PET-MAD-S 1.6+D3(BJ) (machine-learned potential) run on KLiAgVTe₄ (space group I4̄) finished: formation energy = -0.57 eV/atom
HSEsol+SOC run on Mo-Al compound Mo₅Al (space group P2/m) finished: volume = 15.0 Å³/atom
r²SCAN run on Cu2GeSe3 (space group P31m) finished: density = 5.541 g/cm³, mean distance to the nearest neighbour = 2.381 Å, lattice constant a = 6.831 Å, lattice constant c = 6.476 Å, shortest distance from Cu to another atom = 2.341 Å [lab value: Cu2GeSe3 (tetragonal): density 5.57 g/cm³ (directly measured)]
WC run on GaAl2Sb3 (space group P3m1), at 8 GPa finished: calculated smallest direct gap = 0.898 eV
HSE run on tetragonal ZrO₂, under uniaxial strain of +2% in the [001] direction finished: calculated band gap = 5.79 eV [lab value: unstrained ZrO2 (tetragonal, P42/nmc): band gap 5.8 eV]
GFN1-xTB (tight binding) run on Ga₅P₃As₂ (space group Cm) finished: lowest optical phonon at the zone centre (negative if imaginary) = 61.58 cm⁻¹
HSE run on K₂Sn₂Se₅S (space group P1) finished: calculated band gap = 1.91 eV
BEEF-vdW run on Li-Hf-Cu compound LiHfCu₄ (space group F4̄3m) finished: density of states within about 0.2 eV of the Fermi level = 0.575 states/eV per atom
HSE run on B₄P₂BiSb (space group P4̄m2) finished: calculated smallest direct gap = 0.973 eV, hole mass (harmonic mean over directions) = 0.225 m_e, shear modulus (Hill average) = 113.3 GPa, Young's modulus (Hill average) = 263.3 GPa, elastic constant C11 = 301.7 GPa, elastic constant C12 = 19.02 GPa
mBEEF run on Zn2Ga2O5 (space group R3m), -1.5% biaxial strain in the (10-10) plane finished: calculated smallest direct gap = 1.883 eV
Stillinger-Weber (force field) run on Zn₂STe (space group P3m1), under uniaxial strain of +3% in the [112̄0] direction finished: energy relative to the unstrained cell = 7.071 meV/atom, uniaxial stress, positive in tension = 2.925 GPa
r²SCAN run on Nb-Cu compound NbCu₂ (space group Immm) (remark: without LO-TO splitting) finished: highest zone-center phonon = 230 cm-1
PBEsol+DMFT run on TiNBr (space group R3̄m) finished: calculated band gap = 1.23 eV
r²SCAN run on InAl₄PAs₄ (space group R3m), under uniaxial strain of +1.5% in the [0001] direction finished: lowest optical phonon at the zone centre (negative if imaginary) = 44.11 cm⁻¹, mean electronic relative permittivity = 8.663, long-wavelength refractive index (mean over directions) = 2.943
r²SCAN run on Ta3Cu2 (space group I4/mmm) finished: lowest optical phonon at the zone centre (negative if imaginary) = 98.84 cm⁻¹
r²SCAN run on Mg₄SiSn (space group P4/mmm) finished: calculated band gap = 0.18 eV
WC run on Be₂SnGeP₂As₂ (space group C2) finished: calculated band gap = 0.63 eV
MS-B86bl run on strontium palladium copper nitride (Sr₂PdCuN) (space group P4/mmm) finished: volume = 21.4 Å³/atom
HSE run on Cu₂HgSiSeS₂Te (space group Cm), under uniaxial strain of -1% in the [100] direction finished: lowest optical phonon at the zone centre (negative if imaginary) = 21.06 cm⁻¹
GGA-PBEsol run on Sn₃GeC₂Pb₂ (space group R3m) (remark: doubtful: the cell and its end members may not have kept one structure) finished: energy of mixing from Sn3Ge3Pb2 and Sn3C3Pb2 in the R3m structure = 119.6 meV/atom
HSE run on Hf-Ta-Al compound HfTaAl₂ (space group Cmmm), lattice parameters set to TiTaAl₂ values (remark: without LO-TO splitting) finished: highest zone-center phonon = 361 cm-1
HSEsol run on Ti8CO (space group Fm-3m) finished: bulk modulus = 175 GPa
r²SCAN run on HgZn₃SeTe₃ (space group P3m1) finished: lattice constant a = 4.311 Å, lattice constant c = 14.27 Å, density = 6.207 g/cm³, mean distance to the nearest neighbour = 2.607 Å
HSE run on Sn2CuIn (space group P4/mmm), on the lattice of Ag2CuIn finished: density of states within about 0.2 eV of the Fermi level = 0.349 states/eV per atom